First-principles data

Formula, Symmetry, Method, Reflectance (450 nm) [%], Reflectance (550 nm) [%], Reflectance (633 nm) [%], Reflectance (650 nm) [%]
Ca6Mg5Al, Immm, r2SCAN meta-GGA, 58, 61, 58, 58
Ti5N2, C2/c, r2SCAN meta-GGA, 48, 50, 49, 49
tetragonal Ir₂TiZr, P4/mmm, r2SCAN meta-GGA, 54, 57, 56, 55
tetragonal MgNi₂Zn₂, P4/mbm, r2SCAN meta-GGA, 40, 57, 60, 60
cubic Mg₂PdRh, Fm3̄m, r2SCAN meta-GGA, 52, 58, 62, 62
orthorhombic GeRhTm, Pnma, r2SCAN meta-GGA, 43, 46, 42, 42
LaZn2Sb2, P-3m1, r2SCAN+rVV10, 44, 46, 45, 46
monoclinic Al₂La₃Rh₄, C2/m, r2SCAN meta-GGA, 52, 53, 54, 54